AlB5P5As in Pm was studied in DFT (PBEsol), where its calculated band gap Eg equals 0.00 eV.

MgY2HfO6 in R-3 (cell parameters taken from MgLa2HfO6) was studied in HSEsol, where its calculated band gap Eg equals 5.73 eV.

Within HSE06 hybrid DFT, NiSn4 in I4/mmm (+2.4% isotropic strain within the (001) plane) is found to have a calculated band gap Eg of 0.00 eV.

CsLuO2 in P63/mmc (cell parameters taken from RbLuO2) was studied in DFT (PBEsol), where its calculated band gap Eg equals 2.43 eV.

B2PAs in P-4m2 was studied in HSE06 hybrid DFT, where its calculated band gap Eg equals 1.81 eV.

Within TM, C15 ZrCo2 in Fd-3m (+1.6% [001] uniaxial strain, lateral dimensions fixed) is found to have a calculated band gap Eg of 0.00 eV.

Within HSE06 hybrid DFT, rubidium hexafluoroiridate(V) (RbIrF6) in R-3m (cell parameters taken from KIrF6) is found to have a calculated band gap Eg of 1.88 eV.

PdAu5 in Cmmm (on the lattice of NiAu5) was studied in r2SCAN meta-GGA, where its calculated band gap Eg equals 0.00 eV.